- rhombohedral AgZn₅Ga₄ (R-3m, No. 166), neutral silver-site vacancy, 40-atom simulation cell, with respect to the elemental phases: DFT-PBEsol defect formation enthalpy ΔH_f 0.98 eV
- monoclinic Sc₄SbS₂ (P2₁/m, No. 11), neutral antimony-site vacancy, 28-atom simulation cell, with respect to the elemental phases: MS-PBEl (remark: doubtful: it includes the strain energy of another functional's geometry) defect formation enthalpy ΔH_f 3.10 eV